Q: What does r2SCAN+rVV10 give for a Ca atom occupying a Ge lattice site in Ge4Se3S (P-1) (ordered alloy, Wyckoff 2i, site coordination 1 S + 2 Se, d_avg = 2.53 Å)?
A: The Bader charge of the Ca atom in charge state 0 is 1.50 e.

Task: estimate the r2SCAN+rVV10 result for a neutral Ca atom on Al's site in bare AlN(10-10) surface (1.23 nm² simulation cell) (remark: includes a rearrangement of the surface).
Answer: q(Ca) from Bader partitioning, first atomic layer 1.53 e, q(Ca) from Bader partitioning, layer 2 1.45 e, net Bader charge on the Ca atom in the third atomic layer 1.42 e and q_Bader(Ca), fourth atomic layer 1.42 e